Calculated properties

## Cs<sub>3</sub>FBr<sub>2</sub> (P-6m2)
GGA-PBE results
formation energy from the elements: -2.05 eV per atom

## arsenic trisulfide, sheet
LDA results
EA: 4.53 eV

## Mo<sub>2</sub>Ta<sub>2</sub>O<sub>11</sub> (R-3m), uniaxial strain ε = +1.5% along [11-20]
PBE+D3(BJ) results
V/N: 15.7 Å^3/atom

## cubic RbNiF3 (Pm-3m)
LDA+U results
maximum atom-resolved spin moment: 1.759 μ_B

## In<sub>3</sub>AlN<sub>4</sub> (P-43m)
GGA-PBEsol results
mass per unit volume: 6.306 g/cc
mean distance to the closest neighbouring atom: 2.007 Å
lattice parameter a: 4.828 Å
average of the 4 shortest interatomic distances from the In site: 2.154 Å

## ZrSiC<sub>2</sub> (P6<sub>3</sub>mc)
GLLB-SC results
average electron effective mass: 0.57 m0

## HfFe<sub>2</sub>BaO<sub>6</sub> (R3), (10-10) in-plane biaxial strain of +2%, no out-of-plane cell relaxation
GGA-PBE results
mean distance to the closest neighbouring atom: 2.024 Å
minimum distance from O to its nearest neighbors: 1.910 Å
distance from oxygen to the furthest atom in its first coordination sphere: 2.457 Å

## AlCuTa<sub>2</sub> (Pmmm)
GGA-PBE results
density of states within about 0.2 eV of the Fermi energy: 0.538 states/eV per atom
polycrystalline shear modulus in the Voigt-Reuss-Hill approximation: 67.43 GPa
aggregate Young's modulus Y (VRH): 178.2 GPa
direction-averaged Drude plasma frequency: 4.660 eV
orientation-averaged ρλ product: 12.18 10⁻¹⁶ Ω m²
Poisson's ratio (Hill): 0.321